Calculated properties

[HSE06-D3//r²SCAN+rVV10] SiH2Cl2 at the mono-H-terminated Ge(111) surface, one H per topmost Ge, not dissociated, surface concentration 0.80E14 cm-2 (remark: not checked against measurements): adsorption energy E_ads (negative = exothermic) = -0.36 eV
[r²SCAN+rVV10//rev-vdW-DF2] CHCCHCHCHO on Pt(111) (remark: the same calculation in rev-vdW-DF2 missed its lab check): E_ads (negative if bound) = -3.98 eV, formation energy referenced to gas-phase CH4, H2O and H2 = 6.16 eV
[rev-vdW-DF2//r²SCAN+rVV10] HNMe2 adsorbed on hydroxylated α-Al2O3(1-102), with 4.1 terminal OH and 4.1 bridging OH per nm², coverage 0.82 per nm², intact (remark: not checked against measurements): adsorption energy E_ads (negative = exothermic) = -1.44 eV
[r²SCAN+rVV10] CO2 on the bare palladium (111) surface, not dissociated, surface concentration 0.95E14 cm-2 (remark: this method missed its lab check): adsorption energy E_ads (negative = exothermic) = -0.29 eV
[r²SCAN+rVV10//rev-vdW-DF2] H2O2 adsorbed on N(CH3)2-precovered Mo(110) with 4.5 N(CH3)2 per nm², 1.12 nm² surface supercell (remark: the same calculation in rev-vdW-DF2 missed its lab check on clean surfaces): E_ads (negative if bound) = -0.43 eV
[r²SCAN+rVV10] NO adsorbed on fluorinated rutile SnO2(110), with 4.7 terminal F and 4.7 bridging F per nm², coverage 0.78 per nm², intact (remark: not checked against measurements; the gap nearly closes, so it's sensitive to the cell and method; depends on the slab's thickness): adsorption energy E_ads (negative = exothermic) = -0.64 eV
[rev-vdW-DF2] Sc(acac)3 adsorbed on Al/Sc-terminated Al3Sc(111) precovered with 3.4 C2H5 per nm², 2.03 nm² cell, acac: acetylacetonate (remark: this method missed its lab check on clean surfaces; the layer rearranges into a higher form than its reference, and a lower one may exist): E_ads (negative if bound) = -1.43 eV, change in adsorption energy relative to the clean surface (positive = weaker binding) = 1.48 eV
[HSE06-D3//r²SCAN+rVV10] BCl3 on hydroxylated m-ZrO2 (-111) with 2.3 on-top OH, 2.3 bridging OH and 2.3 co-adsorbed H2O molecules per nm², not dissociated, surface concentration 0.75E14 cm-2 (remark: not checked against measurements; a bond of the surface opens): adsorption energy E_ads (negative = exothermic) = -2.28 eV
[RPBE//rev-vdW-DF2] Ru(Me-amd)2(CO)2 adsorbed on Ru(10-15) precovered with 10.6 B per nm², 1.69 nm² cell, Me-amd: N,N'-dimethylacetamidinate (remark: the same calculation in rev-vdW-DF2 missed its lab check on clean surfaces; the surface itself rearranges; a bond is so stretched that an adsorbate may be little more than its pieces; the search may have missed a lower arrangement of the layer): E_ads (negative if bound) = -0.77 eV
[RPBE-D3//r²SCAN+rVV10] NH2 adsorbed on β-Si3N4(10-10) with 4.5 NH2 and 4.5 NH per nm², not dissociated, surface concentration 0.76E14 cm-2 (remark: not checked against measurements): adsorption energy E_ads (negative = exothermic) = -0.38 eV
[RPBE//rev-vdW-DF2] Al(CH3CH(CH2)CH3)F2/Al-terminated D0₂₃-ZrAl3(110) (remark: the same calculation in rev-vdW-DF2 missed its lab check): E_ads (negative if bound) = -1.26 eV, formation energy relative to Al(s), CH4(g), HF(g) and H2(g) = -0.66 eV
[optB88-vdW//rev-vdW-DF2] BH3 adsorbed on Ir(211) precovered with 3.7 B per nm², 1.09 nm² cell (remark: the same calculation in rev-vdW-DF2 missed its lab check on clean surfaces; a bond is so stretched that an adsorbate may be little more than its pieces; an adsorbed state may be short-lived): E_ads (negative if bound) = -2.78 eV
[HSE06-D3//r²SCAN+rVV10] W(CO)6 adsorbed on hydroxylated β-Ga2O3(010), with 5.8 terminal OH and 5.8 bridging OH per nm², coverage 0.73 per nm², intact (remark: not checked against measurements): adsorption energy E_ads (negative = exothermic) = -0.76 eV
[optB88-vdW//rev-vdW-DF2] Ni(dmap)2 adsorbed on Al/Ni-terminated NiAl(110) precovered with 4.9 Al(CH3) per nm², 1.64 nm² cell, dmap: 1-dimethylamino-2-propoxide (remark: the same calculation in rev-vdW-DF2 missed its lab check on clean surfaces; the layer rearranges into a higher form than its reference, and a lower one may exist; an adsorbed state may be short-lived): E_ads (negative if bound) = -1.49 eV, change in adsorption energy relative to the clean surface (positive = weaker binding) = 0.85 eV
[RPBE//rev-vdW-DF2] RhCl3 adsorbed on the Si-terminated (011) surface of MnP-type RhSi (axes b < a < c) with 15.2 H per nm² adsorbed beforehand, 1.58 nm² surface supercell (remark: the same calculation in rev-vdW-DF2 missed its lab check on clean surfaces; an adsorbed state may be short-lived): E_ads (negative if bound) = -2.37 eV
[rev-vdW-DF2//r²SCAN+rVV10] BCl3 adsorption on AlN(10-10) bearing Al–NH2 and N–H terminations, one per top atom, not dissociated, surface concentration 1.08E14 cm-2 (remark: not checked against measurements): adsorption energy E_ads (negative = exothermic) = -1.57 eV
[rev-vdW-DF2] RuCp2 adsorbate on the bare W(110) surface, not dissociated, surface concentration 0.88E14 cm-2 (remark: the same calculation in r2SCAN+rVV10 missed its lab check; partly dissociated, with a bond stretched by over 18%): adsorption energy E_ads (negative = exothermic) = -3.69 eV
[ωB97M-V//r²SCAN+rVV10] HNMe2 adsorbed on zinc-blende ZnS(110), with one H2S for each top Zn, a third of them split into SH and H, coverage 0.82 per nm², intact (remark: not checked against measurements; the surface is metastable, as it has a lower form; at best metastable, as a reacted form is lower in r2SCAN+rVV10): adsorption energy E_ads (negative = exothermic) = -0.48 eV
[r²SCAN+rVV10//rev-vdW-DF2] RhCl(PF3)2 on Al-precovered Rh(111) (11.4 Al/nm²), 1.57 nm² surface supercell (remark: the same calculation in rev-vdW-DF2 missed its lab check on clean surfaces; the surface itself rearranges; the layer rearranges into a lower form than its reference; an adsorbed state may be short-lived; it may split as it lands; the search may have missed a lower arrangement of the layer; the slab's lower magnetic state isn't used): E_ads (negative if bound) = -4.83 eV
[RPBE//rev-vdW-DF2] Ru(Me-amd)2(CO)2 adsorbed on Al-terminated RuAl(100) precovered with 2.5 CH3 per nm², 1.61 nm² cell, Me-amd: N,N'-dimethylacetamidinate (remark: the same calculation in rev-vdW-DF2 missed its lab check on clean surfaces): E_ads (negative if bound) = -0.24 eV, change in adsorption energy relative to the clean surface (positive = weaker binding) = -0.17 eV
[HSE06-D3//r²SCAN+rVV10] TaCl5 adsorbed on fluorinated rutile TiO2(110) with 5.2 terminal and 5.2 bridging F per nm², not dissociated, surface concentration 0.87E14 cm-2 (remark: not checked against measurements; depends on the slab's thickness; the surface is metastable, as it has a lower form): adsorption energy E_ads (negative = exothermic) = -0.92 eV
[RPBE-D3//r²SCAN+rVV10] ZrCl4/α-cristobalite SiO2(101) with 4.9 OCH3 nm⁻², not dissociated, surface concentration 0.61E14 cm-2 (remark: not checked against measurements; distant slab atoms move, so it may depend on the cell's size): adsorption energy E_ads (negative = exothermic) = -0.56 eV
[r²SCAN+rVV10] ClF3 adsorbed on fluorinated bixbyite Y2O3(111) with 3.1 bridging F per nm², not dissociated, surface concentration 0.52E14 cm-2 (remark: not checked against measurements; at best metastable, as a reacted form is lower in r2SCAN+rVV10): adsorption energy E_ads (negative = exothermic) = -2.21 eV
[RPBE-D3//r²SCAN+rVV10] EtSH adsorbed on fluorinated rutile GeO2(110), with 5.6 terminal F and 5.6 bridging F per nm², not dissociated, surface concentration 0.93E14 cm-2 (remark: not checked against measurements; the gap nearly closes, so it's sensitive to the cell and method; depends on the slab's thickness): adsorption energy E_ads (negative = exothermic) = -0.53 eV